First-principles data

- NiAu2AgIn intermetallic (P3m1): PBEsol+SOC computed band gap 0.00 eV
- ordered Ba0.8Ca0.2Se (R-3m): DFT (r2SCAN) ε(0) 12.4
- scandium bismuth oxide (ScBiO3) (Cc), biaxially strained by +1.5% in the (100) plane: HISS+SOC computed smallest direct gap 4.226 eV
- AuGeSiP3 (Cm): DFT (PBEsol) heat of formation -0.10 eV atom⁻¹
- half-Heusler TiIrAs (F-43m): DFT (LDA) directionally averaged hole effective mass (harmonic mean) 0.437 m₀, Voigt–Reuss–Hill shear modulus 67.63 GPa, isotropic Young's modulus in the Voigt–Reuss–Hill (VRH) scheme 182.0 GPa, second-order elastic constant C11 262.4 GPa, second-order elastic constant C12 163.9 GPa
- tin platinum oxide (SnPtO4) (I41md): hybrid DFT (HSE06) computed band gap 2.67 eV
- Si2Al (P4/mmm), on the lattice of Ga2Al: hybrid DFT (HSE06) computed band gap 0.00 eV
- LiZn2GaCd intermetallic (I-4m2): DFT (r2SCAN) wavenumber of the lowest-lying optical phonon at the Brillouin zone centre (negative if imaginary) 62.69 cm^-1
- tin zinc selenide (SnZn4Se5) (I-4m2): hybrid DFT (HSE06) heat of formation -0.68 eV atom⁻¹
- ordered InP0.4As0.6 (Cm), at p = 1.5 GPa: hybrid DFT (HSE06) wavenumber of the lowest-lying optical phonon at the Brillouin zone centre (negative if imaginary) 52.16 cm^-1
- LaY4Cd (P4/mmm): SevenNet-0 (machine-learned potential) average volume per atom 31.5 Å3/atom
- VRh2Ni intermetallic (P4/mmm): DFT (r2SCAN) wavenumber of the lowest-lying optical phonon at the Brillouin zone centre (negative if imaginary) 133.8 cm^-1
- strontium scandium ruthenium germanide (SrScRu2Ge2) (P4mm): hybrid DFT (HSE06) computed band gap 0.00 eV
- NbPt3 (Pm-3m), on the lattice of NbCo3: DFT (PBEsol) (remark: without LO-TO splitting) top zone-centre optical mode 348 cm^-1
- gallium hafnium oxide (Ga2Hf2O7) (C2/m): GW (G0W0@r²SCAN) computed smallest direct gap 4.582 eV
- lanthanum platinum oxide (La4Pt3O8) (I4/mmm): hybrid DFT (HSE06) computed band gap 0.00 eV
- tungsten digermanide (I4/mmm), biaxially strained by -1% in the (001) plane: WC+SOC computed band gap 0.00 eV
- n = 2 Ruddlesden–Popper Sr3Ti2O7, biaxially strained by +0.8% in the (001) plane: revM06 computed smallest direct gap 5.713 eV
- MgSn2S2Se (Immm): hybrid DFT (HSE06) average volume per atom 23.3 Å3/atom
- CsOsF6 (R-3m): DFT (PBEsol) average volume per atom 18.8 Å3/atom
- γ′-TaCo3: r²SCAN+rVV10 N(E) within ~0.4 eV of E_F 0.829 states/eV per atom
- PdNi2Zn intermetallic (P4/mmm): DFT (r2SCAN) wavenumber of the lowest-lying optical phonon at the Brillouin zone centre (negative if imaginary) 135.4 cm^-1
- Ba2PdCu intermetallic (R3m): TASK (remark: doubtful) mean magnitude of the group velocity on the Fermi surface 4.260 10⁵ m/s
- iron copper nitride (FeCuN) (P4/nmm): PBEsol+SOC net spin moment 0.66 μB/atom